Calculated properties

According to r2SCAN+rVV10, a substrate-free HfO2 film 7 cation layers thick, cut parallel to the (001) plane of the tetragonal P42/nmc crystal (indexed on a 3.6 × 3.6 × 5.2 Å cell, bare) (remark: not checked against measurements) has a surface stress along the 5.04 Å cell edge (tensile positive) of 2.14 N/m, a surface stress τ transverse to the 5.04 Å unit-cell edge (τ > 0 tensile) of 2.14 N/m and an absolute in-plane shear surface stress parallel to the 5.04 Å cell edge of 0.03 N/m.
According to r2SCAN+rVV10, a free-standing (100) film of 4 cation layers cut from polar orthorhombic (Pca21) Hf0.5Zr0.5O2 (polar axis c, Hf and Zr in alternate planes, bare) (remark: not checked against measurements; it may have no barrier to the lower form; only metastable) has a surface stress along the 5.04 Å cell edge (tensile positive) of 0.93 N/m, a surface stress τ transverse to the 5.04 Å unit-cell edge (τ > 0 tensile) of 0.99 N/m and an absolute in-plane shear surface stress parallel to the 5.04 Å cell edge of 5.83 N/m.